* W₂MoVS₈ in #25, (010)-plane biaxial strain: -1%: GFN1-xTB (tight binding) density of electronic states g(E) within roughly 0.4 eV on either side of the Fermi level 0.368 states/eV per atom, E(ε) − E(0) 1.748 meV/atom, average of the two in-plane principal stresses (tension taken as positive) -1.877 GPa
* ZrSi₅N₈ in #82: PBE calculated direct gap Eg,dir 3.298 eV